Calculated properties

* clean (100) surface of silicon with p(2×2) ordering of buckled dimers, surface Si atom (bonded to 3 Si, and to C of the adsorbate; 0.5 Å below the adsorbate-free surface's top heavy atom) beside reacted Mo(CO)6 (split into C5MoO5 (on Si) and CO (on Si)), adsorption density 0.85 nm⁻²: r2SCAN ΔSCF on r2SCAN+rVV10 geometries (remark: its lab check passed, but had no case like this; other products may be lower) core-level Si 2p3/2 binding energy (from the vacuum level of the adsorbate-free surface, calibrated to one measured line) 105.27 eV, core-level Si 2p3/2 binding-energy shift (relative to the substrate's own line) 1.03 eV, initial-state part of the Si 2p3/2 shift (relative to the substrate's own line) 0.81 eV, final-state (screening) part of the Si 2p3/2 shift (relative to the substrate's own line) 0.22 eV
* amorphous SiO2 with 2.1 OSiMe3 and 2.1 OH per nm², surface Si atom (bonded to O and 2 C, and to F of the adsorbate; 1.3 Å below the adsorbate-free surface's top heavy atom) beside reacted MoF6 (split into CH3F5Mo (with CH3 from the slab, with no bond to the surface) and F (on Si)), adsorption density 0.69 nm⁻²: HSE06 ΔSCF on r2SCAN+rVV10 geometries (remark: its lab check passed, but had no case like this; one small patch, and a learned potential made the glass; the surface is metastable, as it has a lower form; other products may be lower) core-level Si 2p3/2 binding energy (from the vacuum level of the adsorbate-free surface, calibrated to one measured line) 107.13 eV, core-level Si 2p3/2 binding-energy shift (relative to the substrate's own line) -1.29 eV